{"compound": "gas-phase dissociative electron attachment e⁻ + AlCpCl → AlCl + Cp⁻", "method": "CCSD(T)//ωB97X-D3(BJ)", "remark": "not checked against measurements", "E_th (thermochemical, 0 K) [eV]": -0.27}
{"compound": "elementary step RhCl(CO)₂* → Rh(CO)₂* + Cl* on CH₃-covered Rh(111) with 6.0 preadsorbed CH₃ per nm²", "system": "1.01 nm² of surface per periodic cell", "method": "optB88-vdW//rev-vdW-DF2", "remark": "the same calculation in rev-vdW-DF2 missed its lab check on clean surfaces' barriers; the layer rearranges into a higher form than its reference, and a lower one may exist; the search may have missed a lower arrangement of the layer", "activation barrier relative to the adsorbed reactant [eV]": 0.37, "apparent activation barrier, referenced to the gas-phase reactant [eV]": -2.76, "TS energy shift, covered minus clean surface, gas-referenced [eV]": 0.54}
{"compound": "the C54 TiSi2(001) / 28.8 O atoms per nm² / C54 TiSi2(001) junction", "system": "listed from the bottom up, close-packed rows parallel, with a the shortest axis and c the longest", "method": "LDA + Landauer transport", "remark": "the same calculation in r2SCAN missed its lab check on sharp joins of pure metals; an idealized interface; tunneling, so only an order of magnitude; its magnetic state is unsure; a lower structure may exist", "specific resistance of the spin-up channel [fΩ m²]": 1390, "specific resistance for spin-down electrons [fΩ m²]": 1390}
{"compound": "amorphous indium gallium zinc oxide with an atomic ratio of In:Ga:Zn = 3:2:1", "system": "O atom (bonded to 1 In, 2 Ga and 1 Zn; 1.85 Å from the defect) at interstitial H (charge -1; as a hydroxyl; nearest metals Zn at 2.3 Å, Ga at 2.5 Å, In at 2.7 Å, In at 2.7 Å and In at 2.7 Å)", "method": "r2SCAN", "remark": "such values missed their lab check; a learned potential made the glass; it may ionize in a larger cell; metals trap two of the electrons, and in HSE06 such forms are almost never as stable as charge +1; includes a lasting rearrangement of the glass; the sign means little, as η is near 1", "¹⁷O quadrupolar coupling constant C_Q [MHz]": -2.55, "asymmetry parameter η of the electric field gradient tensor": 0.96}
{"compound": "the gas-phase reaction InH(NMe2)2 → In(NMe2)2 + H", "method": "ωB97M(2)//PBE0-D3(BJ)", "remark": "not checked against measurements", "bond-breaking enthalpy at 298 K [kJ mol⁻¹]": 296.9}
{"compound": "clean Mo(110)", "system": "reaction C4H9S* + H2O → BuSH + OH* at a full inhibitor layer of butanethiol (bound by BuSH → C4H9S* + ½ H2; 5.9 per nm²), cell footprint 1.54 nm²", "method": "optB88-vdW//r2SCAN+rVV10", "remark": "r2SCAN+rVV10 missed its lab check on layers' densities and losses; a higher saddle may lie on the way", "transition-state level, with the zero of energy at the separated reactants [eV]": 0.49, "maximum activation energy from any minimum along the reaction path [eV]": 0.29}
{"compound": "β-silicon nitride", "system": "(P_{Si}–P_{Si}) defect complex, net charge 0 e", "method": "r2SCAN", "remark": "such values missed their lab check", "Si 2p core-electron binding energy shift ΔCEBE referenced to defect-free bulk (initial-state model, mean of 2 atoms at a distance of 3.1 Å from the defect centre) [eV]": -0.02, "initial-state N 1s BE shift vs. pristine bulk (one atom, 3.5 Å from defect center) [eV]": 0.02, "Si 2p core-electron binding energy shift ΔCEBE referenced to defect-free bulk (initial-state model, mean of 2 atoms at a distance of 3.6 Å from the defect centre) [eV]": -0.04, "N 1s core-electron binding energy shift ΔCEBE referenced to defect-free bulk (initial-state model, mean of 2 atoms at a distance of 3.7 Å from the defect centre) [eV]": 0.59, "initial-state N 1s BE shift vs. pristine bulk (one atom, 4.2 Å from defect center) [eV]": -0.37}
{"compound": "AlN", "space_group": "F-43m", "system": "C on N's site at the intrinsic stacking fault on (111), charge -1", "method": "HSE06 on r2SCAN geometries (VASP)", "remark": "not checked against measurements; uncertain by about 0.02 eV from the potential step across the fault", "dopant segregation energy at the site closest to the fault plane, taken from the side of the polar fault with the lower dopant energy, negative values meaning segregation is favored [eV]": 0.248, "dopant segregation energy at the most favorable site near the fault, taken from the side of the polar fault with the lower dopant energy, negative values meaning segregation is favored [eV]": 0.001}